DFT results

According to DFT (LDA), W₂SSe₂Te [P3m1] (P3m1 chemical order, 9% hetero-pairs) (remark: doubtful: it includes the strain energy of another functional's geometry) has an energy relative to the P3m1 order with 22% unlike pairs of -4.392 meV/atom. According to CHGNet 0.3.0 (machine-learned potential), Al₃InN₂As₂ [P3m1] (P3m1 chemical order, 33% hetero-pairs) has an energy relative to the P3m1 order with 22% unlike pairs of 0.000 meV/atom.